Simulation summary

| formula | case | theory | remark | vacuum level offset between the modified and unmodified surfaces (modified minus unmodified), referenced to the bulk-like region of the slab [eV] |
|---|---|---|---|---|
| fluorinated rutile GeO2(110), with 5.6 terminal F and 5.6 bridging F per nm², after adsorbing 0.9 HF per nm² | 1.07 nm² cell | rev-vdW-DF2//r2SCAN+rVV10 | sensitive to the slab's thickness | 0.21 |